r2SCAN meta-GGA gives an O atom (bonded to 2 In and 1 Ga; to 2 In and 2 Ga without the defect; 1.57 Å from the defect) at an O vacancy holding two H (charge +2; as one H on metal and a hydroxyl; the missing O was bonded to 1 In and 2 Ga; nearest metals In at 2.0 Å, Ga at 2.2 Å, Ga at 2.2 Å, Ga at 3.2 Å and In at 3.3 Å) in non-crystalline In-Ga oxide of metal composition In:Ga = 1:1 (remark: such values missed their lab check; a learned potential made the glass; the structure isn't a minimum in HSE06) a quadrupole coupling C_Q of ¹⁷O of 3.16 MHz and a field-gradient asymmetry η of 0.31.